We ran hybrid DFT (HSE06) on Cl<sub>4</sub>PtRb<sub>2</sub> (P4/mmm, No. 123) and found that its theoretical direct band gap is 3.50 eV, its theoretical band gap including spin-orbit coupling is 3.23 eV and its theoretical minimum vertical band gap in the presence of SOC is 3.23 eV.